* F adatom layer on CoSi(100) terminated by both Co and Si atoms, lateral cell area: 1.17 nm²: rev-vdW-DF2 work function at a coverage of 0.9 per nm² 5.03 eV, mean Bader charge per adsorbate at 0.9 per nm² -0.86 e, work function at a coverage of 2.6 per nm² 5.53 eV, mean Bader charge per adsorbate at 2.6 per nm² -0.86 e, work function at a coverage of 5.1 per nm² 6.36 eV, mean Bader charge per adsorbate at 5.1 per nm² -0.85 e
* adlayer of COD on Ir(111), 1.61 nm² cell, cod: 1,5-cyclooctadiene: rev-vdW-DF2 (remark: a forced packing, past saturation) work function at a coverage of 3.7 per nm² 4.35 eV, mean Bader charge per adsorbate at 3.7 per nm² -0.15 e, work function at a coverage of 4.3 per nm² 4.37 eV, mean Bader charge per adsorbate at 4.3 per nm² -0.17 e, work function at a coverage of 5.0 per nm² 4.08 eV, mean Bader charge per adsorbate at 5.0 per nm² -0.19 e
* H adsorbed on clean Mo(110), coverage 4.8 nm⁻², A = 0.84 nm² per surface cell: r2SCAN+rVV10 (remark: this method missed its lab check on level shifts) work function 4.64 eV, change in work function from the unmodified surface -0.02 eV
* bare Ru(0001), inhibitor layer of (diethylamino)trimethylsilane (bound by SiMe3(NEt2) → SiC7H18N* + ½ H2), 1.57 nm² cell, 0.6 molecules per nm²: r2SCAN+rVV10 (remark: a molecule has in effect broken) work function 3.97 eV
* adlayer of COD on Pt(111), 1.29 nm² cell, cod: 1,5-cyclooctadiene: rev-vdW-DF2 (remark: a forced packing, past saturation) work function at a coverage of 3.9 per nm² 4.20 eV, mean Bader charge per adsorbate at 3.9 per nm² -0.01 e, work function at a coverage of 4.7 per nm² 4.08 eV, mean Bader charge per adsorbate at 4.7 per nm² -0.03 e
* WC (P-6m2), free-standing 1.06 nm diameter [0001] nanowire, 24 atoms per repeat, as W12C12: RPBE on rescaled r2SCAN geometries (remark: this method missed its lab check on elements' work functions) work function 4.88 eV
* Al (Fm-3m), free-standing 0.69 nm thick (111) film, 3 atomic layers, with 7.3 N atoms/nm² adsorbed in an ordered layer on the top face: PBEsol on rescaled r2SCAN geometries (remark: this method missed its lab check on elements' work functions) mean work function φ (upper and lower surfaces) 4.39 eV
* N-terminated (10-11) surface of ε-phase TaN with a layer of adsorbed Ta atoms, lateral cell area: 1.12 nm²: rev-vdW-DF2 (remark: lies above a mixture of thinner and denser layers in rev-vdW-DF2) work function at a coverage of 8.9 per nm² 4.35 eV, mean Bader charge per adsorbate at 8.9 per nm² 0.34 e, work function at a coverage of 10.7 per nm² 4.21 eV, mean Bader charge per adsorbate at 10.7 per nm² 0.26 e, work function at a coverage of 12.5 per nm² 4.20 eV, mean Bader charge per adsorbate at 12.5 per nm² 0.25 e